Simulation summary

GeSi$_{7}$ (space group P-4m2), -2% biaxial strain in the (001) plane / Tersoff (force field) / volume 19.9 Å³ per atom
SnGeSi$_{14}$ (space group P-42m) / DFT (PBEsol) (remark: doubtful: the gap is so narrow that the bands may be inverted) / hole mass (harmonic mean over directions) 0.229 m_e